Compound	System	Functional	Remark	Most stable defect charge state with the Fermi energy at the amorphous InGaZnO4 valence-band edge [e]	Most stable charge state when EF lies at the CBM of a-InGaZnO4 [e]
vacant O site near the boundary between non-crystalline SiO2 and non-crystalline InGaZnO4	layer: amorphous SiO2, distance from interface 1: 5.6 Å, bonded atoms: 2 Si	TASK	one site in one model; shallow levels aren't counted	2	1